Computed values

a collision-limit estimate on ωB97M(2)//PBE0-D3(BJ) gives the gas-phase reaction TiCl3(NSi2H6) → TiCl3 + NSi2H6 (NSi2H6: disilylamido) (remark: not checked against measurements) a log10 of an upper bound on the high-pressure rate constant in s⁻¹ (200 °C) of -22.0, a log10 of an upper bound on the high-pressure rate constant in s⁻¹ (300 °C) of -14.8 and a log10 of an upper bound on the high-pressure rate constant in s⁻¹ (400 °C) of -9.7. r2SCAN+rVV10 on r2SCAN geometries predicts that an extra Ga atom in borosilicate glass with four B to 15 Si (mean over cells' lowest sites) (remark: not checked against measurements; the glass is a bond-switching model; inside a band) has a transition level above valence band (+3/+1) of -0.09 eV. PBEsol ΔSCF on r2SCAN+rVV10 geometries gives a C atom (bonded to H and 2 C, and to Ti of the surface; one of 2 alike) of intact adsorbed thiophene on bare TiN(100) (coverage 0.86 per nm²) (remark: not checked against measurements) a core-level C 1s binding-energy shift (relative to C bonded to H and 2 C in gaseous thiophene, after adding the adsorbate-free surface's work function) of -3.03 eV. ωB97M-V//ωB97X-D3(BJ) gives the gas-phase dissociative electron attachment e⁻ + 4-MeOC6H4NH2 → C7H7O⁻ (SMILES COc1cc[c]cc1) + NH2 (parent molecule: 4-methoxyaniline) (remark: not checked against measurements) a thermochemical threshold energy at 0 K of 3.35 eV. r2SCAN on HSE06 geometries predicts that C on Si's site next to a vacancy of Si in α-quartz SiO2 (space group P3221) (charge -3, spin 1/2, about C1 symmetry, nucleus: O with 2 Si at 1.59 to 1.64 Å, 4.84 Å from the atom with the most spin) (remark: HSE06, which gave the structure, may spread the hole too far; in a test radical the isotropic part was over 25% off the all-electron value) has an isotropic ¹⁷O hyperfine coupling a of -17.9 MHz and an axial ¹⁷O hyperfine coupling b (A∥ = a + 2b) of -3.10 MHz. RPBE on r2SCAN+rVV10 geometries gives single Ta atom on suspended single-layer 1H-WS2 with one V_S in the top face (remark: the same calculation in r2SCAN+rVV10 missed its lab check) a binding energy (at its deepest site, against the free atom, positive if bound) of 4.91 eV, an energy relative to the free atom (at the transition state for passing through) of -1.06 eV, an energy relative to an adatom on the pristine sheet (at its deepest site) of -3.36 eV and an energy relative to an adatom on the pristine sheet (at the transition state for passing through) of 0.49 eV. DFT-PBEsol gives the band of the symmetric Si-H stretch of SiH2 bonded to Ge and Si (one mode per cell) at the reacting site after the step Si2H6(g) → Si2H5* + H* (at the two atoms of one dimer (bare Si and bare Ge)) on otherwise H-covered Si(001)-2×1 (2.4 nm² cell) (remark: not checked against measurements; the product may have lower forms) an infrared intensity (per cell, field normal to the surface) of 4.9 km/mol. DFT-r2SCAN predicts that an O atom (bonded to 3 In and 1 Ga; 3.34 Å from the defect) at an O vacancy (charge +2; the missing O was bonded to 3 In and 1 Ga; nearest metals Ga at 2.1 Å, In at 2.3 Å, In at 2.6 Å, In at 2.6 Å and Ga at 3.3 Å) in low-density amorphous structure of InGaZnO4 at 5.53 grams per cubic centimetre (remark: such values missed their lab check; a learned potential made the glass; includes a lasting rearrangement of the glass) has a quadrupole coupling C_Q of ¹⁷O of -2.12 MHz and a field-gradient asymmetry η of 0.34. r2SCAN ΔSCF on r2SCAN+rVV10 geometries gives a C atom (bonded to 2 N and C) of gaseous N,N'-diisopropylacetamidine (HiPr-amd) (isolated gas-phase molecule) a core-level C 1s binding energy (from the vacuum level, calibrated to one measured line) of 291.88 eV, a core-level C 1s binding-energy shift (relative to C bonded to 4 H in gaseous CH4) of 1.04 eV, an initial-state part of the C 1s shift (relative to C bonded to 4 H in gaseous CH4) of 2.25 eV and a final-state (screening) part of the C 1s shift (relative to C bonded to 4 H in gaseous CH4) of -1.21 eV. PBE0-D3(BJ)//ωB97X-D3(BJ) predicts that gaseous GeF4(NH3) (name: amminetetrafluorogermanium) (remark: not checked against measurements) has a vertical ionization energy of 12.88 eV, an adiabatic ionization energy (the cation is in loosely held pieces) of 10.32 eV, an adiabatic electron affinity (the anion is in loosely held pieces) of 1.04 eV and an anion vertical detachment energy (the anion is in loosely held pieces) of 3.97 eV. optB88-vdW//r2SCAN+rVV10 gives TaCl5 adsorbed on a full inhibitor layer of butanethiol (bound by BuSH → C4H9S* + ½ H2; 5.9 per nm²), less one molecule per cell, on Mo (110), bare (slab cell with a surface area of 1.54 nm²) (remark: not checked against measurements; its electronic state is in doubt; the adsorbed precursor is ionized, so this holds only at about one per cell) a molecular adsorption energy (negative if bound) of -0.84 eV. scalar-relativistic r2SCAN gives the N–Tl pair (neutral atoms, isolated) (interaction energy as a fraction of the bare internuclear repulsion, lowest state identified) (remark: not checked against measurements) a screening function (0.5 Å apart) of 0.0553, a screening function (0.6 Å apart) of 0.0369 and a screening function (0.7 Å apart) of 0.0248.